Simulation summary

| crystal | symmetry | system | method | remark | total reaction energy per atom removed [eV] |
|---|---|---|---|---|---|
| AlF3(s) | R-3c | etch reaction AlF3(s) + NH3(g) → AlF3(NH3)(g) | ωB97M-V//r²SCAN+rVV10 | only r2SCAN+rVV10 has a lab check's verdict | 1.46 |
| (100) crystal plane of beta-phase ZrF4, as a surface | - | reaction Zr* + 4 F* + 2 CH3OH(g) → Zr vacancy + ZrF2(OCH3)2(g) + 2 HF(g) at a top Zr atom (originally bonded to 6 F), in-plane supercell area: 1.54 nm2 | RPBE//r²SCAN+rVV10 | r2SCAN+rVV10 missed its lab check on which materials etch | 1.57 |
| fluorine-passivated α-Al2O3(0001) with 15.3 fluorine atoms per nm² | - | reaction Al* + 3 F* + 2 HI(g) → Al vacancy + AlFI2(g) + 2 HF(g) at a top Al atom (originally bonded to 3 O and 3 F), in-plane supercell area: 1.37 nm2 | RPBE//r²SCAN+rVV10 | r2SCAN+rVV10 missed its lab check on which materials etch | 3.00 |